ScNiGe (Pnma), neutral Sc vacancy
functional: r²SCAN
vacancy-induced change in total magnetic moment: 0.00 μ_B

Ag7Cd (Fm-3m), (111) surface
functional: r²SCAN
surface energy γ: 0.89 J/m2

Zr4MoC5 (R-3m)
functional: GGA-PBEsol
formation energy: -0.73 eV/atom

Ti8Hg4CN3 (P-3m1), neutral point defect V_N, N-rich
functional: r²SCAN
formation energy: 4.93 eV